DFT results

At the rev-vdW-DF2 level, the reaction MoCpN(CO)* → MoCpN* + CO* on Mo(110) precovered with 10.7 O per nm² (lateral cell area: 1.12 nm²) (remark: the layer has a lower arrangement that the search missed; the barrier may be far too high, as the path may not begin at the reactant's lowest pose; the layer rearranges into a higher form than its reference, and a lower one may exist) shows a TS Mo···C distance (bond cleavage) of 3.13 Å, a ν‡ (magnitude of the imaginary frequency, fixed slab) of 104 cm^-1, a Q_ads^TS (Bader, net) of -0.49 e and a ZPE correction to the forward barrier of -0.01 eV.